First-principles data

crystal & symmetry & theory & elastic constant C44 [GPa] & Poisson's ratio (Hill average) & longitudinal speed of sound in a polycrystal [km/s] & transverse speed of sound in a polycrystal [km/s] & elastic Debye temperature [K] \\
\hline
AgAuCa2 & P4/mmm & PET-OMAD-S (machine-learned potential) & 26.57 & 0.302 & 3.368 & 1.793 & 208.7 \\